DFT results

Within r2SCAN meta-GGA, Te₂SO₄F₆ [P2₁2₁2₁] is found to have a largest thickness-shear coupling k² of 4.9 %, a maximum effective transverse piezoelectric coefficient e31,f of 0.21 C/m² and a largest energy harvesting figure of merit e31,f²/ε of 0.76 GPa.
AgGaSnS₄ [I4̄] was studied in r2SCAN+rVV10 and r2SCAN, where its largest thickness-shear coupling k² equals 3.6 %, its maximum effective transverse piezoelectric coefficient e31,f equals 0.29 C/m² and its largest energy harvesting figure of merit e31,f²/ε equals 1.1 GPa.
Within r2SCAN meta-GGA, CuMg₂InS₄ [I4̄2m] is found to have a largest thickness-shear coupling k² of 3.2 %, a maximum effective transverse piezoelectric coefficient e31,f of 0.31 C/m² and a largest energy harvesting figure of merit e31,f²/ε of 1.4 GPa.
Within r2SCAN+rVV10 and r2SCAN, Tl₃AsS₃ [R3m] is found to have a largest thickness-shear coupling k² of 5.3 %, a maximum effective transverse piezoelectric coefficient e31,f of 0.28 C/m² and a largest energy harvesting figure of merit e31,f²/ε of 0.37 GPa.
Within r2SCAN+rVV10 and r2SCAN, MgAl2Te2Se2 [P1] is found to have a largest thickness-shear coupling k² of 1.6 %, a maximum effective transverse piezoelectric coefficient e31,f of 0.17 C/m² and a largest energy harvesting figure of merit e31,f²/ε of 0.4 GPa.
Ga4SnSb2Te [I-42m] was studied in r2SCAN+rVV10 and r2SCAN, where its largest thickness-shear coupling k² equals 1.5 %, its maximum effective transverse piezoelectric coefficient e31,f equals 0.30 C/m² and its largest energy harvesting figure of merit e31,f²/ε equals 0.6 GPa.
Ba₄BiPO [I4mm] was studied in r2SCAN+rVV10 and r2SCAN, where its largest thickness-shear coupling k² equals 0.3 %, its maximum effective transverse piezoelectric coefficient e31,f equals 0.12 C/m² and its largest energy harvesting figure of merit e31,f²/ε equals 0.1 GPa.
CaZnSi₂N₄ [I4̄] was studied in r2SCAN meta-GGA, where its largest thickness-shear coupling k² equals 6.5 %, its maximum effective transverse piezoelectric coefficient e31,f equals 1.13 C/m² and its largest energy harvesting figure of merit e31,f²/ε equals 11.3 GPa.
Within r2SCAN meta-GGA, Ca₂YSbO₆ [Pc] is found to have a largest thickness-shear coupling k² of 3.8 %, a maximum effective transverse piezoelectric coefficient e31,f of 1.63 C/m² and a largest energy harvesting figure of merit e31,f²/ε of 8.6 GPa.
La₃Cu₃Sb₄ [I4̄3d] was studied in r2SCAN meta-GGA, where its largest thickness-shear coupling k² equals 1.4 %, its maximum effective transverse piezoelectric coefficient e31,f equals 0.44 C/m² and its largest energy harvesting figure of merit e31,f²/ε equals 0.8 GPa.
Ag₂MgGeTe₄ [I4̄2m] was studied in r2SCAN+rVV10 and r2SCAN, where its largest thickness-shear coupling k² equals 0.3 %, its maximum effective transverse piezoelectric coefficient e31,f equals 0.08 C/m² and its largest energy harvesting figure of merit e31,f²/ε equals 0.1 GPa.
Within r2SCAN+rVV10 and r2SCAN, CdZn3Se4 [Amm2] is found to have a largest thickness-shear coupling k² of 0.4 %, a maximum effective transverse piezoelectric coefficient e31,f of 0.11 C/m² and a largest energy harvesting figure of merit e31,f²/ε of 0.1 GPa.